First-principles data

According to r2SCAN, Sc2MgPd4Ga in R-3m has a wavelength (dip in reflectance) of 460 nm and a reflectance (dip in reflectance) of 33 %. According to r2SCAN, tetragonal Rh9Ir2Pd in P4/mmm has a wavelength (dip in reflectance) of 390 nm and a reflectance (dip in reflectance) of 74 %. According to r2SCAN, hexagonal CaPt3Ga2 in P6/mmm has a wavelength (dip in reflectance) of 560 nm and a reflectance (dip in reflectance) of 62 %. According to r2SCAN, rhombohedral Pt3InB in R-3m has a wavelength (dip in reflectance) of 590 nm and a reflectance (dip in reflectance) of 52 %. At the r2SCAN level, tetragonal BaSrCa2Au in P4/mmm shows a wavelength (dip in reflectance) of 480 nm and a reflectance (dip in reflectance) of 53 %. According to r2SCAN, ScZr in Pnma has a wavelength (dip in reflectance) of 540 nm and a reflectance (dip in reflectance) of 55 %. According to r2SCAN, cubic TiRhCuGa in F-43m has a wavelength (dip in reflectance) of 470 nm and a reflectance (dip in reflectance) of 44 %. At the r2SCAN level, CsTl2(CO3)2 in P-1 shows a wavelength (dip in reflectance) of 530 nm and a reflectance (dip in reflectance) of 8 %. According to r2SCAN, orthorhombic Ca2ScZn3 in Cmmm has a wavelength (dip in reflectance) of 550 nm and a reflectance (dip in reflectance) of 46 %. At the r2SCAN level, orthorhombic Y4IrSe2S in Imma shows a wavelength (dip in reflectance) of 670 nm and a reflectance (dip in reflectance) of 17 %. According to r2SCAN+rVV10, Y2ZnTe in R-3m has a wavelength (dip in reflectance) of 520 nm and a reflectance (dip in reflectance) of 30 %. At the r2SCAN level, cubic NbFe4Ga in F-43m shows a wavelength (dip in reflectance) of 620 nm and a reflectance (dip in reflectance) of 53 %.